First-principles data

We ran r2SCAN+rVV10 on an inhibitor layer of butyltrihydroxysilane (bound by Si(nBu)(OH)3 → SiC4H11O3* + ½ H2) on clean TiN(100) surface (A = 1.78 nm², θ = 0.6 molecules nm⁻²) (remark: its electronic state is in doubt) and found that its mean oxygen-titanium bond length to the surface is 2.08 Å, its mean fragment charge (Bader) for the largest adsorbed piece of a molecule is -0.74 e and its change in the cell's dipole moment from the uninhibited surface (positive if its positive end points outward) is -0.08 e Å.